Computed values

DD-PBE0 run on an O vacancy in amorphous InGaZnO4 of low density (5.24 g/cm³), 32 sampled sites that can trap electrons, Fermi level at the conduction band minimum (remark: a learned potential made the glass; not checked against measurements) finished: fraction of sites with thermodynamically stable charge state 0 = 100 %